formula	system	theory	remark	BE(Si 2p3/2) relative to E_vac of the surface prior to adsorption (single-line experimental calibration) [eV]	Si 2p3/2 relative binding energy (substrate line set to zero) [eV]	Si 2p3/2 core-level shift excluding final-state screening, relative to the same line of the substrate [eV]	final-state (screening) contribution to the Si 2p3/2 binding energy shift from the substrate line [eV]
dehydrated a-SiO2 (strained, exposed Si sites, 1.4 free OH nm⁻²)	surface Si atom (bonded to 4 O; 2.3 Å below the adsorbate-free surface's top heavy atom) beside intact adsorbed TaCl5, adsorbate coverage of 0.69 per nm²	r2SCAN ΔSCF on r2SCAN+rVV10 geometries	its lab check passed, but had no case like this; one small patch, and a learned potential made the glass; the surface is metastable, as it has a lower form; at best metastable, as a reacted form is lower; a bond of the surface opens	109.52	0.71	0.81	-0.10